Computed values

crystal & space group & method & magnetization M [μB/atom] \\
\hline
WRuIr$_{2}$Pt & C2/m & DFT (r2SCAN) & 0.00 \\